DFT results

| compound | space group | case | functional | remark | result |
|---|---|---|---|---|---|
| InSb | - | - | r2SCAN+rVV10 | - | average self-force constant of In 111 N/m; average self-force constant of Sb 130 N/m |
| BaCu₂Sb₂ | P4/nmm | - | r²SCAN | - | electron-phonon interaction constant λel-ph 0.28; percentage of the electron-phonon coupling constant λ from the three lowest branches 22 %; SC transition temperature (Tc) 0.00 K; anisotropic Tc 0.00 K; electronic specific heat coefficient γ including electron-phonon enhancement 4.5 mJ/(K² mol of formula units); total density of states at EF (spin up + spin down) 0.30 per eV per atom |
| IrAsP | P21/c | - | HSE06 with spin–orbit coupling | - | intrinsic S at 600 K 639 uV/K; intrinsic S at 900 K 465 uV/K |
| Li₄P₄O₈N₄H₄·4H₂O | P1̄ | holes | r2SCAN with spin–orbit coupling | The holes are so heavy that they may hop rather than move in bands, which the calculation assumes | thermopower S with 1e+18 carriers/cm³ at 600 K 750 uV/K; thermopower S with 1e+19 carriers/cm³ at 600 K 552 uV/K; thermopower S with 1e+20 carriers/cm³ at 600 K 352 uV/K; thermopower S with 1e+21 carriers/cm³ at 600 K 139 uV/K |